Task: estimate the r2SCAN result for IrBiAc2O8 (space group P-1, no. 2) (at 600 kelvin).
Answer: v_median of heat carriers along the axis of largest κ 1.9 km s⁻¹ and median τph (heat carriers, highest-κ direction) 7.5 ps

Task: estimate the r2SCAN result for ScCuSeS (space group C2/m, no. 12).
Answer: root-mean-square displacement of Cu along one axis at 0 K 0.051 angstrom, root-mean-square displacement of Sc along one axis at 0 K 0.047 angstrom, root-mean-square displacement of Se along one axis at 0 K 0.041 angstrom and root-mean-square displacement of S along one axis at 0 K 0.049 angstrom